## (110)-oriented TiW₈ surface in I4/mmm, film thickness 13.4 Å
EAM (force field) results
surface energy σ: 2.7 J m-2

## (112̄0)-oriented MgSn₂As₂ surface in R3̄m, film thickness 6.1 Å
rVV10 results
surface energy σ: 0.7 J m-2

## CaLaCuTe3 in P21/m, (110) surface, 7.7 Å film
LDA+U results
remark: doubtful: it includes the strain energy of another functional's geometry
surface energy σ: 0.5 J m-2

## (100)-oriented Fe₈Co₂Si surface in C2/m, film thickness 20.6 Å
HISS results
remark: doubtful: it includes the strain energy of another functional's geometry
surface energy σ: 2.2 J m-2

## MgHg3Te4 in R3m, (11-20) surface, 9.2 Å film
PET-OMAD-S (machine-learned potential) results
surface energy σ: 0.2 J m-2

## (100)-oriented ThAsS surface in P4/nmm, film thickness 7.9 Å
MACE-MPA-0 (machine-learned potential) results
surface energy σ: 0.9 J m-2

## (100)-oriented CrB-type zirconium monosilicide surface, film thickness 5.6 Å
r²SCAN results
surface energy σ: 2.4 J m-2

## (100)-oriented SrCu₂SiS₄ surface in I4̄2m, film thickness 12.3 Å
r2SCAN+SOC results
remark: doubtful: it includes the strain energy of another functional's geometry
surface energy σ: 0.4 J m-2

## Ca4Mg in I4/m, (110) surface, 13.6 Å film
MEAM (force field) results
surface energy σ: 0.4 J m-2

## (110)-oriented LaPtAs surface in I4₁md, film thickness 7.4 Å
r²SCAN results
surface energy σ: 1.0 J m-2

## Pd7InGe2 in I4/mmm, (100) surface, 6.0 Å film
rev-vdW-DF2 results
remark: doubtful: it includes the strain energy of another functional's geometry
surface energy σ: 1.4 J m-2

## (112̄0)-oriented V₄N₂PAs surface in P6̄m2, film thickness 6.0 Å
r2SCAN+SOC results
remark: doubtful: it includes the strain energy of another functional's geometry
surface energy σ: 1.7 J m-2

## (100)-oriented Pt₄CuAl₃ surface in Fmmm, film thickness 5.9 Å
EAM (force field) results
surface energy σ: 1.9 J m-2

## (100)-oriented CrB-type LaGa surface in Cmcm, film thickness 4.5 Å
MS-PBEl results
remark: doubtful: it includes the strain energy of another functional's geometry
surface energy σ: 0.9 J m-2

## (101̄0)-oriented RhCo surface in P3̄m1, film thickness 6.8 Å
SevenNet-0 (machine-learned potential) results
surface energy σ: 2.1 J m-2

## Rh2CoAl in Fm-3m, (110) surface, 8.3 Å film
rMS-RPBEl results
remark: doubtful: it includes the strain energy of another functional's geometry
surface energy σ: 2.0 J m-2